First-principles data

Q: What does PBEsol give for monoclinic BaSeAs2O8 (space group C2/m, #12)?
A: The mean clamped-ion dielectric constant is 4.230 and the isotropically averaged refractive index n(λ → ∞) is 2.057.

Q: What does SG4 give for SrCu2SiS4 (space group I-42m)?
A: The mean clamped-ion dielectric constant is 7.081 and the isotropically averaged refractive index n(λ → ∞) is 2.661.

Q: What does PBEsol give for monoclinic AlGa2Si3P3 (space group Cm, #8)?
A: The mean clamped-ion dielectric constant is 11.29 and the isotropically averaged refractive index n(λ → ∞) is 3.360.

Q: What does LDA give for trigonal RbLiPdF6 (space group P312, #149)?
A: The mean clamped-ion dielectric constant is 2.276, the isotropically averaged refractive index n(λ → ∞) is 1.509 and the Δn (n_e − n_o) is -0.056.